We ran LAK on monoclinic B8AsP3Sb4 (C2, monoclinic) and found that its calculated band gap Eg is 1.34 eV.
When rhombohedral PtMnPb2O6 (R-3, rhombohedral) is calculated with HSE06 (remark: doubtful: it includes the strain energy of another functional's geometry), the heat of formation is -0.95 eV atom⁻¹.
We ran r2SCAN0 on triclinic CaGe2O5 and found that its E_onset (α = 10 μm⁻¹) is 6.870 eV, its reflectivity R(λ = 589 nm) is 7.580 %, its RI at 589 nm is 1.760, its extinction coefficient k at 589 nm is 0.000, its RI at 193 nm is 2.043 and its extinction coefficient k at 193 nm is 0.057.
When rhombohedral Hf2V3Rh (R-3m, rhombohedral) is calculated with PBEsol, the frequency of the lowest Γ-point optical mode (negative values denote imaginary frequencies) is 135.1 cm⁻¹.
We ran r2SCAN on tetragonal YRh2P2 (P4/nmm, tetragonal) (ε_[001] = -1%, uniaxial) and found that its density of states N(E) averaged over approximately EF ± 0.2 eV is 0.487 states/eV per atom, its energy difference ΔE with respect to the unstrained lattice is 0.948 meV/atom and its uniaxial stress σ (positive in tension) is -1.886 GPa.
When tetragonal HgMn6S7 (I-4m2, tetragonal) is calculated with r2SCAN, the max. atomic spin moment ms is 4.477 μ_B.
We ran r2SCAN+D3(BJ) on monoclinic Sc2AlInTe6 (Cm, monoclinic) (remark: doubtful: it includes the strain energy of another functional's geometry) and found that its heat of formation is -0.88 eV atom⁻¹.
We ran r2SCAN on monoclinic Sb3Al2N3P2 (Cm, monoclinic) and found that its theoretical density is 4.379 g/cm³, its average distance from each atom to its closest neighbor is 2.059 angstrom, its a-axis lattice constant is 22.37 angstrom, its unit cell dimension b is 3.464 angstrom, its lattice constant c is 5.228 angstrom and its conventional unit cell angle β is 101.6 degrees.